When Sb4Ga3BN8 (Pm) is calculated with PET-OMat-S (machine-learned potential) (remark: without LO-TO splitting), the highest zone-center phonon frequency is 1095 cm⁻¹. When a two-dimensional crystal of MoS$_2$ is calculated with PBEsol+SOC, the theoretical band gap is 1.73 eV.